First-principles data

We ran rev-vdW-DF2 on Ir(100) with adsorbed Cp and found that its nearest surface Ir distance from adsorbate C is 2.15 Å and its maximum C-C bond length within the adsorbate is 1.50 Å.